We ran PBE+D3(BJ) on TaPt₃S₆Se₂ (#10) (ε_biax = -1% in the (100) plane) and found that its cell volume per atom is 18.8 Å³/atom.
We ran MACE-MPA-0 (machine-learned potential) on NbWFe₂Ga₄Ge₄ (#121) (remark: not the ground state) and found that its cell volume per atom is 15.9 Å³/atom.